DFT results

## Ca2Pt2GaSn3 (Cm)
r2SCAN meta-GGA results
minimum first-shell coordination distance d_min of Ca: 2.966 Å
longest center-to-vertex distance in the Ca coordination polyhedron: 3.847 Å

## ScZrC4 (P6/mmm)
LAK results
electronic DOS in a window of about ±0.2 eV centered on the Fermi energy: 0.240 states/eV per atom

## Na2SrMnP2O8 (P-3m1)
HSE06 hybrid DFT results
calculated electronic band gap: 5.3 eV

## TiLi2Ag2S4 (C2)
PET-OMat-S (machine-learned potential) results
atomic volume: 22 Å3/atom

## Ti5In4Ga (P4/mmm)
r2SCAN meta-GGA results
ΔH_f: -0.3 eV/atom

## Co (Fm-3m)
r2SCAN meta-GGA results
elastic Debye temperature θ_D: 520.6 K
experimental value: Debye temperature 410 K (cubic)

## ErAgSn (P-62m)
DFT (PBEsol) results
electronic DOS in a window of about ±0.2 eV centered on the Fermi energy: 2.716 states/eV per atom
degree of spin polarisation around E_F: -85.09 %
maximum atom-resolved spin moment: 2.498 μB

## MnScGe (P-62m)
r2SCAN meta-GGA results
elastic modulus C13: 61.07 GPa
elastic modulus C33: 144.4 GPa
elastic modulus C44: 86.74 GPa
maximum atom-resolved spin moment: 3.787 μB
Poisson's ratio (Voigt–Reuss–Hill average): 0.206
v_L (polycrystal): 5.636 km s⁻¹

## Ga5In3Sb5As3 (Pmm2), +1% (100) biaxial strain
DFT (PBEsol) results
calculated electronic band gap: 0.0 eV

## NbTiN2 (P4/mmm), +1.6% (001) biaxial strain
DFT (PBEsol) results
remark: doubtful
energy difference ΔE with respect to the unstrained lattice: 11.00 meV/atom

## CoIrScGe (F-43m)
HSE06 hybrid DFT results
calculated electronic band gap: 0.0 eV

## MnCoY2CSi2 (Cm)
r2SCAN meta-GGA results
electronic DOS in a window of about ±0.2 eV centered on the Fermi energy: 0.439 states/eV per atom

## Ba2TlKBr6 (R3)
DFT (PBEsol) results
atomic volume: 41 Å3/atom

## Ru4AgNi2 (Imm2)
PET-OMat-S (machine-learned potential) results
bulk modulus B_0: 202 GPa

## Ni2CaAs2 (P4/nmm), -4.5% (001) biaxial strain
DFT (PBEsol) results
remark: doubtful: the k-mesh, or the interpolation on it, may be too coarse
electronic DOS in a window of about ±0.2 eV centered on the Fermi energy: 0.545 states/eV per atom

## lanthanum oxyorthosilicate (C2/c), +1.5% (001) biaxial strain
r2SCAN meta-GGA results
calculated electronic band gap: 4.5 eV
experimental value: La2SiO5 (P21/c): optical gap 4.94 eV (undoped, indirect-allowed Tauc plot, diffuse reflectance)

## Pt5ScSb (P4/mmm), uniaxial strain ε = +3.6% along [100]
DFT (PBEsol) results
electronic DOS in a window of about ±0.2 eV centered on the Fermi energy: 0.155 states/eV per atom
energy difference ΔE with respect to the unstrained lattice: 11.28 meV/atom
uniaxial tensile stress (negative in compression): 6.017 GPa

## C6H18SSi2 (C2/c), at 6 GPa
r2SCAN+rVV10 results
m_e*: 0.62 m₀

## ScFe2Ga4 (I4/mmm)
DFT-LDA results
remark: doubtful: it includes the strain energy of another functional's geometry
ΔH_f: -0.4 eV/atom

## HfTeHI (R3m), [1-100], [0001] shear strain component = +6.75%
SOGGA11 results
hole effective mass m_h* harmonically averaged over directions: 0.597 m₀

## GaNi2BiO6 (R3), -2.4% (11-20) biaxial strain
r2SCAN meta-GGA results
magnetic moment: 0.2 Bohr magnetons per atom

## Ba2Mg2Sb3 (C2/m)
DFT-LDA results
remark: doubtful: it includes the strain energy of another functional's geometry
ΔH_f: -0.9 eV/atom

## GeSc2Te4 (I-4m2)
r2SCAN meta-GGA results
ΔH_f: -0.9 eV/atom

## MoNb2O8 (Cmm2), pressurized to 7.5 GPa
evGW@r2SCAN results
calculated minimum direct band gap: 3.443 eV